First-principles data

When wurtzite GaN doped with 16.7% Sc on the cation sites, with the dopants aligned in continuous columns along the c axis (fully relaxed Ga40Sc8N48 supercell) is calculated with DFT-HSE06 (remark: the same calculation in r2SCAN+rVV10 missed its lab check), the ε∞ (E ⊥ c) is 5.24 and the ε∞ parallel to c is 5.34.